Calculated properties

[r2SCAN] Au5AgZn4 (space group P4/mmm), In substituting for Zn (8-fold site), 1 in 16: length of lattice vector a = 3.071 Å, c lattice constant = 17.16 Å, average distance from the impurity site to the 8 nearest atoms = 2.844 Å, ΔV_atom/V_atom = 1.344 %